r2SCAN+rVV10 gives the reaction Ge-H* + Si2Cl6 → Ge-Cl* + SiH(SiCl3)Cl2 (ligand's swap with surface hydrogen; SiCl3 = trichlorosilyl) on H-covered Ge(100)-(2×1) at 1 ML (one H per dimer atom) (periodic surface cell, 1.28 nm²) a zero-point energy correction to the activation energy from the adsorbed state of -0.01 eV, a zero-point vibrational contribution to the energy of the activated complex, relative to the separated reactants of 0.00 eV, a change in the pre-reaction adsorption energy on including ZPE of 0.02 eV and a change in zero-point energy from the separated reactants to the separated products of 0.01 eV.